Simulation summary

According to PET-OMAD-S (machine-learned potential), cubic Ti2C has a longitudinal sound velocity vl (polycrystalline) of 7.428 km/s, a polycrystalline shear wave velocity of 4.330 km/s and a Debye temperature ΘD from the average sound velocity of 607.9 K.

At the DFT (PBEsol) level, tetragonal HgZnTe2 (P-4m2) (remark: doubtful: the gap is so narrow that the bands may be crossed or inverted) shows a calculated Eg (direct) of 0.064 eV.

At the vdW-DF-cx level, Y4Ir2AgAuC2 (I4/mmm) shows a N(E) within ~0.4 eV of EF of 0.367 states/eV per atom.

At the rVV10 level, tetragonal MgCu4P2 (P42/mnm) shows a N(E) within ~0.4 eV of EF of 0.165 states/eV per atom.

At the DFT (r2SCAN) level, tetragonal YZr2Rh3 (P4/mmm) shows a N(E) within ~0.4 eV of EF of 0.770 states/eV per atom.

According to evGW0@r2SCAN, tetragonal InAl3P4 (P-4m2) (at a pressure of 2 GPa) has a calculated band-gap energy of 2.33 eV.

According to DFT (PBEsol), tetragonal Ti4ZrRh (P4/mmm) has an E_f of -0.28 eV atom⁻¹.

At the rVV10 level, rhombohedral S (R-3) shows a lowest zone-center optical phonon frequency (negative if imaginary) of 97.91 cm-1.

According to DFT (PBEsol), NaLa2TaO6 (P21/c) (-2.4% biaxial strain in the (010) plane) has a lowest zone-center optical phonon frequency (negative if imaginary) of 63.80 cm-1, a mean electronic dielectric constant ε∞ of 4.606 and a static refractive index n(0) averaged over directions of 2.146.

According to optPBE-vdW, MgPtPd2 (P4/mmm) (+2% biaxial strain in the (001) plane) has a lowest zone-center optical phonon frequency (negative if imaginary) of 108.4 cm-1.

At the HISS level, orthorhombic HfSi (Cmcm) shows a lowest zone-center optical phonon frequency (negative if imaginary) of 121.2 cm-1.

According to vdW-DF-cx, tetragonal NaTl2NbSe4 (I-42m) has an E_f of -0.75 eV atom⁻¹.

At the hybrid DFT (HSE06) level, cubic MgO (Fm-3m) (+2.4% (110) biaxial strain) shows a calculated band-gap energy of 6.06 eV. Experimentally, unstrained MgO (Fm-3m) has a band gap of 7.83 eV.

At the DFT (r2SCAN) level, tetragonal CaRu2P2 (I4/mmm) shows an average volume per atom of 16.1 A^3/atom.

At the HSE06+D3(BJ) level, VClBr3 (Pmn21) (at 3 GPa) shows a maximum local spin moment of 0.952 μ_B.

At the DFT (r2SCAN) level, GeCu2O4 (C2/c) (+1.2% uniaxial strain along [100]) shows a net magnetization of 0.00 μB per atom.